Ru(0001) surface with a 1/4 ML p(2×2) oxygen adlayer in hcp hollow sites, C atom (bonded to 3 H and C; one of 3 alike) of intact adsorbed GaEt3, surface concentration Γ = 0.99 nm⁻²
functional: r2SCAN ΔSCF on r2SCAN+rVV10 geometries
remark: its lab check passed, but had no case like this; at best metastable, as a reacted form is lower
carbon 1s electron binding energy below the Fermi level after calibration against a single experimental peak: 283.96 eV

Si(100)-(2×1):H with H–Si–Si–H dimers, C atom (in C4H10AlO; bonded to 3 H and Al) of the adsorbed product of the step Si-H* + AlMe2(OiPr) → Si-AlMe(OiPr)* + CH4, surface concentration Γ = 0.85 nm⁻²
functional: PBEsol ΔSCF on r2SCAN+rVV10 geometries
remark: its lab check passed, but had no case like this; the product may have lower forms
C 1s core-level binding energy (CLBE, from the surface's pre-adsorption vacuum level, aligned to one measured peak): 288.44 eV

dried a-SiO₂ with strained, exposed Si atoms and 1.4 free OH groups per nm², C atom (in C7H6O; bonded to H, O and C, and to O of the surface) of reacted benzaldehyde (inserted into a surface Si-O bond), surface concentration Γ = 0.69 nm⁻²
functional: PBEsol ΔSCF on r2SCAN+rVV10 geometries
remark: its lab check passed, but had no case like this; one small patch, and a learned potential made the glass; the surface is metastable, as it has a lower form; other products may be lower
C 1s core-level binding energy (CLBE, from the surface's pre-adsorption vacuum level, aligned to one measured peak): 293.72 eV

(111)-oriented CoSi₂ with a bare surface ending in the atomic planes Si, Co, Si, C atom (in C2H5Zn; bonded to 3 H and C) of reacted ZnEt2 (split into C2H5Zn (on Co and Si) and C2H5 (on Si)), surface concentration Γ = 0.91 nm⁻²
functional: RPBE ΔSCF on r2SCAN+rVV10 geometries
remark: its lab check passed, but had no case like this; other products may be lower
carbon 1s electron binding energy below the Fermi level after calibration against a single experimental peak: 283.84 eV

hydroxylated monoclinic HfO2(-111), with 2.3 terminal OH and 2.3 bridging OH per nm², C atom (in CH3O3S; bonded to 3 H and S) of the adsorbed product of the step OH* + MeSO3H → O3SMe* + H2O, coverage 0.76 per nm²
functional: PBEsol ΔSCF on r2SCAN+rVV10 geometries
remark: its lab check passed, but had no case like this; the product may have lower forms
C 1s core-level binding energy (CLBE, from the surface's pre-adsorption vacuum level, aligned to one measured peak): 291.21 eV

bare Mo(110), C atom (in C2H6N; bonded to 3 H and N; one of 2 alike) of the adsorbed product of the step Ti(NMe2)4 → Ti(NMe2)3* + NMe2*, coverage 0.89 per nm²
functional: r2SCAN ΔSCF on r2SCAN+rVV10 geometries
remark: its lab check passed, but had no case like this; the product may have lower forms
carbon 1s electron binding energy below the Fermi level after calibration against a single experimental peak: 285.49 eV

clean α-Al₂O₃(0001), C atom (bonded to H and 2 C) of intact adsorbed acetylacetone (enol), surface concentration Γ = 0.73 nm⁻²
functional: HSE06 ΔSCF on r2SCAN+rVV10 geometries
remark: at best metastable, as a reacted form is lower; less sure, as electrons probably drifted into a level that the hole pulls down
C 1s core-level binding energy (CLBE, from the surface's pre-adsorption vacuum level, aligned to one measured peak): 290.73 eV

bare amorphous InGaZnO4, C atom (in C6H18N3Ti; bonded to 3 H and N; one of 6 alike) of reacted Ti(NMe2)4 (split into C6H18N3Ti (on O and Zn) and C2H6N (on Ga)), coverage 0.86 per nm²
functional: r2SCAN ΔSCF on r2SCAN+rVV10 geometries
remark: its lab check passed, but had no case like this; one small patch, and a learned potential made the glass; other products may be lower
C 1s core-level binding energy (CLBE, from the surface's pre-adsorption vacuum level, aligned to one measured peak): 291.83 eV